First-principles data

When neutral antisite copper on the sulfur sublattice (Cu_S) (6-fold site) in Nb2CuCS2 (space group P3m1, trigonal) (relative to the pure elements, supercell of 24 atoms) is calculated with DFT-LDA, the formation energy is 2.98 eV.